Calculated properties

ordered Sn0.5Si2.5Ge2C [P3m1] was studied in r²SCAN+SOC, where its density of states N(E) averaged over approximately E_F ± 0.4 eV equals 0.070 states/eV per atom. Within r²SCAN, a substitutional sodium impurity at the lithium site in BiTlLi2Cl6 [R-3] (substitution level 1/6) is found to have a substitution energy E_sub of 0.0 eV.